{"formula": "Al2V4O9", "sg": "C2/c", "case": "(100) surface, ending in O over V2O2, from the bulk band edges", "xc": "DFT-HSE06", "ionization energy [eV]": 6.61}
{"formula": "InGa7N8(001)", "sg": "Cm", "case": "top layer Ga2N2, then N, from the bulk band edges", "xc": "DFT-HSE06", "ionization energy [eV]": 6.08}